formula & theory & remark & log₁₀ of the forward rate constant k$_f$ (s⁻¹) at 200 °C & log₁₀ of the forward rate constant k$_f$ (s⁻¹) at 300 °C & log₁₀ of the forward rate constant k$_f$ (s⁻¹) at 400 °C & 300 °C reverse rate constant per site at unit coverages, log10(k/s⁻¹) \\
\hline
bond scission of adsorbed CHCHNCH that gives CHCHN* and CH* on the Al-terminated (100) surface of NiAl & harmonic transition-state theory on optB88-vdW//rev-vdW-DF2 & the same calculation in rev-vdW-DF2 missed its lab check on barriers & 7.0 & 8.1 & 8.9 & -2.9 \\